Crystal, Theory, Remark, "E_TS − E_IS, with the reactants adsorbed separately as the initial state [eV]"
NH* + O* -> OH* + N* step on the W(110) slab, optB88-vdW//rev-vdW-DF2, the same calculation in rev-vdW-DF2 missed its lab check, 1.70
MoO2Br2 + Al → MoO2Br + AlBr reaction with all species adsorbed on Mo(110), rev-vdW-DF2, "this method missed its lab check; close to its periodic image, so may depend on the cell's size", 0.90